Relaxed structures from a DFT study of the reaction CH3OH* → CH3O* + H* on Rh(211) precovered with 1.7 hfac per nm²

They can include metastable forms and reference structures, such as a clean host or a free molecule. Learned potentials proposed many of the starting structures, and made any amorphous part.

A slab (C15F18H3O6Rh120), relaxed in rev-vdW-DF2 with the first 60 atoms held:
162
Lattice="13.4753 0 0 -2.6951 13.2031 0 0 0 27.5" pbc="T T F"
Rh 6.738 0 6
Rh -0.27 1.32 6
Rh 6.199 2.641 6
Rh -0.808 3.961 6
Rh 5.66 5.281 6
Rh -1.347 6.601 6
Rh 5.121 7.922 6
Rh -1.887 9.242 6
Rh 4.582 10.562 6
Rh -2.426 11.883 6
Rh 2.156 0.44 6.778
Rh 8.624 1.76 6.778
Rh 1.617 3.081 6.778
Rh 8.085 4.401 6.778
Rh 1.078 5.721 6.778
Rh 7.546 7.042 6.778
Rh 0.539 8.362 6.778
Rh 7.007 9.682 6.778
Rh 0 11.002 6.778
Rh 6.468 12.323 6.778
Rh 11.05 0.88 7.556
Rh 4.043 2.2 7.556
Rh 10.511 3.521 7.556
Rh 3.504 4.841 7.556
Rh 9.972 6.161 7.556
Rh 2.965 7.482 7.556
Rh 9.433 8.802 7.556
Rh 2.426 10.122 7.556
Rh 8.894 11.443 7.556
Rh 1.887 12.763 7.556
Rh 0 0 8.334
Rh 6.468 1.32 8.334
Rh -0.539 2.641 8.334
Rh 5.929 3.961 8.334
Rh -1.078 5.281 8.334
Rh 5.39 6.601 8.334
Rh -1.617 7.922 8.334
Rh 4.851 9.242 8.334
Rh -2.156 10.562 8.334
Rh 4.312 11.883 8.334
Rh 8.894 0.44 9.112
Rh 1.887 1.76 9.112
Rh 8.355 3.081 9.112
Rh 1.347 4.401 9.112
Rh 7.816 5.721 9.112
Rh 0.808 7.042 9.112
Rh 7.277 8.362 9.112
Rh 0.27 9.682 9.112
Rh 6.738 11.002 9.112
Rh -0.269 12.323 9.112
Rh 4.312 0.88 9.89
Rh 10.78 2.2 9.89
Rh 3.773 3.521 9.89
Rh 10.241 4.841 9.89
Rh 3.234 6.161 9.89
Rh 9.702 7.482 9.89
Rh 2.695 8.802 9.89
Rh 9.163 10.122 9.89
Rh 2.156 11.443 9.89
Rh 8.624 12.763 9.89
Rh 6.717 0 10.646
Rh 12.648 3.959 10.649
Rh 11.572 9.239 10.647
Rh 4.556 10.555 10.646
Rh 13.18 1.317 10.653
Rh 6.178 2.642 10.654
Rh 5.631 5.276 10.663
Rh 12.109 6.594 10.653
Rh 5.1 7.913 10.653
Rh 11.032 11.88 10.652
Rh 2.132 0.439 11.395
Rh 8.606 1.755 11.387
Rh 1.59 3.077 11.401
Rh 8.058 4.402 11.398
Rh 1.055 5.722 11.424
Rh 7.521 7.037 11.392
Rh 0.513 8.353 11.415
Rh 6.978 9.677 11.4
Rh -0.013 10.996 11.388
Rh 6.438 12.313 11.4
Rh 11.051 0.848 12.214
Rh 4.046 2.204 12.219
Rh 10.511 3.52 12.183
Rh 9.972 6.187 12.212
Rh 2.962 7.466 12.196
Rh 9.433 8.81 12.178
Rh 2.433 10.125 12.22
Rh 8.899 11.436 12.206
Rh 1.889 12.764 12.178
Rh 3.507 4.825 12.251
Rh 6.484 1.332 13.006
Rh 12.92 2.634 13.023
Rh 5.942 3.966 13.032
Rh -1.078 5.282 13.022
Rh 5.399 6.596 13.032
Rh 11.854 7.932 13.005
Rh 4.862 9.242 13.014
Rh -2.14 10.562 13.011
Rh 4.306 11.891 13.005
Rh -2.685 13.195 13.028
Rh 8.88 0.446 13.691
Rh 1.841 1.754 13.691
Rh 8.344 3.081 13.688
Rh 1.314 4.361 13.688
Rh 7.827 5.731 13.703
Rh 0.781 7.056 13.745
Rh 7.247 8.344 13.683
Rh 0.283 9.709 13.689
Rh 6.697 11.013 13.689
Rh -0.3 12.312 13.679
Rh 10.721 2.207 14.418
Rh 10.203 4.81 14.422
Rh 2.704 8.803 14.444
Rh 4.278 0.854 14.464
Rh 3.729 3.487 14.477
Rh 3.17 6.142 14.517
Rh 9.669 7.481 14.489
Rh 9.107 10.097 14.458
Rh 2.116 11.455 14.465
Rh 8.597 12.767 14.464
O 0.271 6.902 15.804
C 5.125 0.227 16.312
O 10.073 8.199 16.323
C 9.874 9.514 16.337
O 2.621 12.118 16.287
F 7.497 0.492 16.4
C 3.304 7.17 16.446
O 2.902 8.427 16.392
C 3.751 0.731 16.514
C 2.402 6.025 16.548
C 0.967 6.148 16.525
F -1.233 9.757 16.504
C 8.489 9.998 16.514
O 8.371 12.424 16.509
F 6.302 2.309 16.637
O 3.602 3.142 16.556
F 5.586 7.866 16.582
F 11.068 11.594 16.648
H 7.809 9.181 16.784
H 0.373 13.129 16.817
C 6.335 0.98 16.887
C 11.072 10.27 16.935
F 5.173 5.759 17.014
C 8.04 11.294 16.953
C 3.415 2.021 17.078
F 0.372 3.922 17.095
H 2.79 5.165 17.1
C 4.679 7.014 17.119
F 12.329 5.462 17.414
F 5.757 10.914 17.439
C 0.168 5.216 17.47
C 6.923 11.293 18.025
F 6.365 0.823 18.233
F 1.459 1.471 18.301
F 11.048 10.153 18.287
C 2.702 1.996 18.45
F 4.583 7.306 18.437
F 6.754 12.503 18.568
F 0.58 5.35 18.748
F 2.592 3.222 18.979
F 7.196 10.409 19.011
F 3.379 1.213 19.317
